Calculated properties

* Cd$_{6}$S$_{2}$Se$_{3}$Te (P3m1): DFT (r2SCAN) electron effective mass 0.10 mₑ
* TiSiC2 (P3m1): RPBE electron effective mass 2.60 mₑ
* InNbO4 (Cmmm): DFT (PBEsol) electron effective mass 0.63 mₑ
* BiScO$_{3}$ (R3c), -1.5% biaxial strain in the (0001) plane, other dimensions held: LDA+SOC electron effective mass 0.82 mₑ
* KInBr$_{2}$ (P$\bar{3}$m1): DFT (LDA) electron effective mass 0.37 mₑ
* Cs$_{4}$Au$_{6}$S$_{5}$ (P31m), +4.5% biaxial strain in the (0001) plane: PBEsol+D3(BJ) (remark: doubtful: it relaxed to a cell whose proportions differ from the given one's by over 8%) electron effective mass 0.83 mₑ
* Y$_{3}$Au$_{3}$Sb$_{4}$ (I$\bar{4}$3d), -2.4% biaxial strain in the (001) plane: DFT (PBEsol) electron effective mass 0.24 mₑ
* PbFCl-type BiOBr, +2.4% biaxial strain in the (001) plane, other dimensions held: DFT (r2SCAN) electron effective mass 0.37 mₑ
* SnTe, ultrathin sheet: DFT (PBE) (remark: doubtful) electron effective mass 0.14 mₑ
* WMoTe4 (P-6m2), +2.4% shear strain between [1-100] and [0001]: rev-vdW-DF2 (remark: doubtful) electron effective mass 0.47 mₑ
* MnMg$_{2}$S$_{3}$ (I$\bar{4}$m2): DFT (PBE) electron effective mass 2.18 mₑ
* Ba$_{3}$O$_{2}$Te (I4/mmm): PW91 electron effective mass 0.34 mₑ
* W$_{2}$Mo$_{2}$Se$_{7}$Te (P3m1): DFT (LDA) electron effective mass 0.52 mₑ
* TiCoBi (F$\bar{4}$3m), on the lattice of ZrCoBi: DFT (r2SCAN) (remark: doubtful) electron effective mass 1.22 mₑ
* Cu2InGaO4 (P-3m1): DFT (LDA) electron effective mass 0.47 mₑ
* m-HfO$_{2}$: DFT (PBE) electron effective mass 1.44 mₑ
* In$_{3}$AlO$_{6}$ (R3), -0.8% biaxial strain in the (0001) plane: DFT (LDA) electron effective mass 0.19 mₑ
* ScCu2GaO4 (P-3m1): DFT (PBEsol) electron effective mass 0.49 mₑ
* AuCl, ultrathin sheet, on the lattice of AuBr: revPBE+D3(BJ) electron effective mass 4.79 mₑ
* MgZn$_{2}$S$_{3}$ (P3m1): mBJ electron effective mass 0.30 mₑ
* BaSrZr2O6 (Pmm2), -1.2% uniaxial strain along [001]: DFT (LDA) (remark: doubtful: the cell's symmetry or starting geometry may have kept it from a lower structure) electron effective mass 0.47 mₑ
* Li2TaNbO6 (C2), +0.5% uniaxial strain along [010]: DFT (PBE) (remark: doubtful) electron effective mass 3.94 mₑ
* Ga4TeSe2S (R3m), +2.4% biaxial strain in the (0001) plane, other dimensions held: PBE+D3(BJ) electron effective mass 0.11 mₑ
* Al$_{5}$As$_{3}$Sb$_{2}$ (C2): DFT (PBE) (remark: doubtful) electron effective mass 0.34 mₑ
* W$_{2}$MoO$_{9}$ (P$\bar{3}$m1), +2.4% biaxial strain in the (11-20) plane, other dimensions held: DFT (r2SCAN) (remark: doubtful) electron effective mass 0.25 mₑ
* LiAg$_{3}$O$_{2}$ (Ibam), +2.25% shear strain between [010] and [001]: DFT (PBE) electron effective mass 1.40 mₑ
* Mg$_{2}$Cd$_{2}$Zn$_{3}$S$_{7}$ (R3m): DFT (PBE) electron effective mass 0.19 mₑ
* Sc3YAl2N6 (C2/m): DFT (r2SCAN) electron effective mass 0.29 mₑ
* GeSi$_{3}$O$_{8}$ (Pmmm), +0.8% biaxial strain in the (001) plane: DFT (PBEsol) electron effective mass 0.40 mₑ
* Mg2TiGeO6 (R3), -3% biaxial strain in the (0001) plane, other dimensions held: DFT (PBE) (remark: doubtful: the differences between the cells may be largely numerical noise or rounding) electron effective mass 1.63 mₑ
* GaAl$_{3}$P$_{2}$As$_{2}$ (Pm): DFT (PBEsol) electron effective mass 0.20 mₑ
* GaAlAsSb (R3m), on the lattice of GaAlPSb: DFT (PBE) (remark: doubtful) electron effective mass 0.21 mₑ